formula, symmetry, case, theory, remark, result
bare β-Ga2O3(010), -, "etch step (*F)(*O)2(*OH)GaF2 → the surface without it + GaF3(g) (GaF3 leaving; once the site has reacted with 3 HF), 1.37 nm² cell", r²SCAN+rVV10, "the surface is metastable, as it has a lower form", "highest occupied level of the slab (before the step, relative to vacuum) -6.68 eV; lowest unoccupied level of the slab (before the step, relative to vacuum) -4.79 eV"
"AlN, layered hexagonal, buckling suppressed by constraint, cation-site dopants Be (8.33%) and Ge (8.33%)", -, "no applied stress, one SQS realization with cell contents Al40Be4Ge4N48", r2SCAN, not checked against measurements, lattice constant a 3.252 Å; lattice constant c 4.224 Å
"freestanding ZrO2 membrane with (101) faces and 6 cation layers, derived from the tetragonal P42/nmc polymorph", -, "indexed on a 3.6 × 3.6 × 5.2 Å cell, with 2 H2O taken up on each face, doped with 1 Ge for Zr per 45 Å² cell, dopants in the outermost cation layer", r²SCAN+rVV10, this method missed its lab check, segregation energy from the film's middle (negative if favorable) -0.481 eV per Ge
Pt(111) (clean surface), -, "N atom (in C6H18N3Ti; bonded to 2 C and Ti, and to Pt of the surface; one of 2 alike) of the adsorbed product of the step Ti(NMe2)4 → Ti(NMe2)3* + NMe2*, at a coverage of 0.94/nm²", RPBE ΔSCF on r²SCAN+rVV10 geometries, not checked against measurements; the program warned about the relaxation's electronic state; the product may have lower forms, "core-level N 1s binding-energy shift (relative to N bonded to 2 C and Ti in gaseous Ti(NMe2)4, after adding the adsorbate-free surface's work function) 1.23 eV"
sapphire (Al2O3), -, "complex formed by a substitutional Mg impurity at the Al site and a substitutional Cl impurity at the O site, charge +1, spin 1/2, about C1 symmetry, nucleus: O with 4 Al at 1.89 to 2.08 Å, 2.37 Å from the atom with the most spin", DD-PBE0 on HSE06 geometries, this charge is never the stable one, isotropic ¹⁷O hyperfine coupling a -37.9 MHz; axial ¹⁷O hyperfine coupling b (A∥ = a + 2b) -38.8 MHz; quadrupole coupling eQVzz/h of ¹⁷O -2.05 MHz; net spin on the atom (in its Voronoi cell) 0.224 electrons
amorphous In-Zn oxide (In:Zn = 5:1), -, "H atom (neighbours In at 1.84 Å (which has 4 O), In at 2.18 Å (4 O); nearest O at 2.62 and 2.73 Å) at an O vacancy holding one H (charge -1; as H on metal; the missing O was bonded to 4 In; nearest metals In at 1.7 Å, In at 2.4 Å, In at 2.4 Å, In at 2.8 Å and Zn at 3.4 Å)", LAK on r²SCAN geometries, "such values missed their lab check, which had only other elements; a learned potential made the glass; metals trap two of the electrons, and in HSE06 such forms are almost never as stable as charge +1", quadrupole coupling C_Q of ²H 0.048 MHz; field-gradient asymmetry η 0.28
clean hexagonal La2O3(0001), -, "surface O atom (bonded to 4 La; 0.8 Å below the adsorbate-free surface's top heavy atom) beside reacted HF (split into F (on La) and H (on O)), at a coverage of 0.83/nm²", r²SCAN ΔSCF on r²SCAN+rVV10 geometries, "its lab check passed, but had no case like this; other products may be lower; a little less sure, as it converged slowly", "core-level O 1s binding energy (from the vacuum level of the adsorbate-free surface, calibrated to one measured line) 533.11 eV"
gaseous AlMe2(SH), -, name: dimethyl(sulfanyl)aluminium, binary-encounter-Bethe (BEB) theory on G0W0 levels//ωB97X-D3(BJ), not checked against measurements, total electron-impact ionization cross section at 70 eV 14.0 Å²; total electron-impact ionization cross section at 100 eV 13.1 Å²; total electron-impact ionization cross section at 200 eV 9.90 Å²; total electron-impact ionization cross section at 500 eV 5.57 Å²; total electron-impact ionization cross section at 1000 eV 3.32 Å²
amorphous In-Ga-Zn oxide (In:Ga:Zn = 2:3:1), -, "O atom (bonded to 1 In, 1 Ga and 2 Zn; 2.96 Å from the defect) at an O vacancy holding one H (charge +1; as H on metal; the missing O was bonded to 2 Ga and 1 Zn; nearest metals Ga at 1.7 Å, Ga at 1.7 Å, Zn at 2.6 Å, Ga at 3.5 Å and Zn at 3.5 Å)", r2SCAN, "such values missed their lab check; a learned potential made the glass; includes a lasting rearrangement of the glass; the sign means little, as η is near 1", quadrupole coupling C_Q of ¹⁷O -3.06 MHz; field-gradient asymmetry η 0.95
Al/Rh-terminated RhAl(110) with one Rh atom 4.3 Å below the surface replaced by Sc, -, -, rev-vdW-DF2, this method missed its lab check on pure metals, "substitution energy (Sc taken from solid Sc, Rh returned to solid Rh) 2.27 eV"
bare alpha-quartz SiO2 (0001) with a siloxane (Si–O–Si) bridged termination, -, "Cl atom (bonded to Al; one of 3 alike) of intact adsorbed AlCl3, at a coverage of 0.70/nm²", r²SCAN ΔSCF on r²SCAN+rVV10 geometries, not checked against measurements, core-level Cl 2p3/2 binding-energy shift (relative to Cl bonded to Al in gaseous AlCl3) -1.93 eV; initial-state part of the Cl 2p3/2 shift (relative to Cl bonded to Al in gaseous AlCl3) -1.16 eV; final-state (screening) part of the Cl 2p3/2 shift (relative to Cl bonded to Al in gaseous AlCl3) -0.77 eV
amorphous InGaZnO_x (In/Ga/Zn molar ratio 3/1/1), -, "O atom (bonded to 4 In; 2.96 Å from the defect) at interstitial H (charge +1; as a hydroxyl; nearest metals In at 2.5 Å, Ga at 2.6 Å, Zn at 2.6 Å, In at 2.6 Å and In at 2.7 Å)", r2SCAN, such values missed their lab check; a learned potential made the glass, quadrupole coupling C_Q of ¹⁷O 2.60 MHz; field-gradient asymmetry η 0.84
β-Si3N4, P63/m, "B on Si's site next to Hf on Si's site, charge -1", r2SCAN, -, Bader charge of N (one atom 1.0 Å from the defect's centre) -2.06 e; Bader charge of N (one atom 1.7 Å from the defect's centre) -2.21 e; Bader charge of N (mean over 2 atoms 2.6 Å from the defect's centre) -2.26 e; Bader charge of Si (one atom 2.7 Å from the defect's centre) 3.08 e; Bader charge of N (mean over 2 atoms 2.7 Å from the defect's centre) -2.14 e; Bader charge of Si (mean over 2 atoms 3.1 Å from the defect's centre) 3.07 e
HfN, Fm-3m, "free-standing (111) nanofilm (thickness 2.99 nm), 23 atomic layers thick, Hf-terminated top and bottom, current in the [10-1] direction at 300 K", RPBE on rescaled r²SCAN geometries, not checked against measurements; a slightly lower magnetic state may exist, ballistic conductance per width (Fermi level shifted by -0.2 eV) 25.6 G₀/nm; ballistic conductance per width (Fermi level shifted by -0.1 eV) 25.9 G₀/nm; ballistic conductance per width (Fermi level shifted by +0.1 eV) 27.6 G₀/nm; ballistic conductance per width (Fermi level shifted by +0.2 eV) 28.1 G₀/nm
wurtzite GaN, -, "complex formed by the Ga vacancy and a substitutional Sn impurity at the Ga site, charge +1, spin 3/2, about Cs symmetry, nucleus: Ga with 4 N at 1.93 to 1.94 Å, 1.94 Å from the atom with the most spin, mean of 2 alike", HSE06, the ground state is unsure; the isotropic part lacks core polarization, principal ⁶⁹Ga hyperfine value (smallest in size) -30.6 MHz; principal ⁶⁹Ga hyperfine value (middle in size) -33.9 MHz; principal ⁶⁹Ga hyperfine value (largest in size) -34.7 MHz
Ni3Si, Pm-3m, Pd interstitial, optB86b-vdW on r²SCAN geometries, not checked against measurements; it pushes an atom of Ni off its site, solution energy (against bulk Pd) 3.48 eV
gaseous Cr(C6H6)(CO)2, -, name: (benzene)dicarbonylchromium, binary-encounter-Bethe (BEB) theory on G0W0 levels//ωB97X-D3(BJ), not checked against measurements; a ground state's spin is unsure, total electron-impact ionization cross section at 8 eV 0.503 Å²; total electron-impact ionization cross section at 10 eV 1.36 Å²; total electron-impact ionization cross section at 12 eV 2.40 Å²; total electron-impact ionization cross section at 15 eV 4.44 Å²; total electron-impact ionization cross section at 20 eV 9.32 Å²; total electron-impact ionization cross section at 30 eV 16.8 Å²
amorphous indium gallium oxide with an atomic In:Ga ratio of 2:1, -, "In atom (neighbours O at 2.05, 2.11, 2.14, 2.22 and 2.23 Å; nearest metal In at 3.22 Å; 2.34 Å from the defect) at an O vacancy (charge +2; the missing O was bonded to 4 In; nearest metals In at 2.2 Å, In at 2.3 Å, In at 2.3 Å, In at 2.5 Å and In at 3.6 Å)", r2SCAN, "such values missed their lab check, which had only other elements; a learned potential made the glass; the sign means little, as η is near 1", quadrupole coupling C_Q of ¹¹⁵In -296 MHz; field-gradient asymmetry η 0.97
P-site-doped BP (F-43m) with 6.7×10²⁰ Se atoms per cm³ (1.56% of that sublattice), -, "periodic dopants in the neutral charge state, lattice vectors of the r2SCAN-relaxed undoped host, spin-orbit effects omitted", HSE06 on r²SCAN geometries, not checked against measurements, Fermi level above the conduction band edge 0.194 eV
tantalum at a Σ5 (001) twist grain boundary in face-centered cubic iridium, -, "Ir-site substitution, solute areal density 2.71 nm⁻²", r2SCAN, -, "shortest Ta-Ir distance 2.65 Å; Bader charge of the Ta solute 1.78 e; expansion normal to the boundary, relative to the clean one 0.03 Å"
baddeleyite (ZrO2), -, "complex formed by a substitutional Ge impurity at the Zr site and a substitutional Ge impurity at the Zr site, lowest-energy structure taken separately for each charge", DD-r²SCAN, its two charges lie on unlike sites or axes; not checked against measurements, transition level above valence band (+1/0) 1.17 eV; pressure coefficient of the transition level's height above the valence band (+1/0) 15 meV/GPa; pressure coefficient of the transition level's depth below the conduction band (+1/0) -13 meV/GPa
4H-SiC, P63mc, "interstitial Ru, 4H polytype, charge -1, spin 1/2, about C1 symmetry, nucleus: Si with 4 C at 1.76 to 1.90 Å, 3.81 Å from the atom with the most spin", r²SCAN on HSE06 geometries, the isotropic part lacks core polarization, isotropic ²⁹Si hyperfine coupling a -34.5 MHz; axial ²⁹Si hyperfine coupling b (A∥ = a + 2b) -2.10 MHz
SiHCl3/Rh(100) adsorption system, -, -, detailed balance with unit sticking on rev-vdW-DF2, "this method missed its lab check on binding energies; some starts fell apart, so it may be short-lived", log10 of the desorption rate constant in s⁻¹ (200 °C) 10.0; log10 of the desorption rate constant in s⁻¹ (300 °C) 10.9; log10 of the desorption rate constant in s⁻¹ (400 °C) 11.6
ordered Ge0.25Si0.75, P-4m2, "substitutional Pd impurity at the Ge site, ordered alloy", DD-RSH-CAM, less sure for a partly filled d or f shell; a charge may not be stable; this method missed its lab check, transition level below conduction band (0/-1) 0.02 eV